First-principles data

r²SCAN run on Ru9Al in P-6m2, -0.5% biaxial strain in the (11-20) plane finished: calculated bandgap = 0.00 eV
N12 run on trigonal Cd3Mg3S2Se4 in P3m1 finished: mh* (harmonic average over directions) = 0.490 m_e
HSE run on Sr3CaNi4O8 in Pm finished: largest on-site spin moment = 1.709 μ_B
PBEsol+DMFT run on tetragonal Ca4V3O10 in I4/mmm finished: max. long-lived d moment (PM state) = 0.776 μ_B, largest equal-time local magnetic moment of any d shell = 1.695 μ_B, quasiparticle mass renormalization = 2.019